DFT results

According to PET-OMat-S (machine-learned potential), Ti₅Mo₄ (space group P3̄m1) (ε_biax = -1.2% in the (101̄0) plane) has a volume of 16.1 Å³/atom.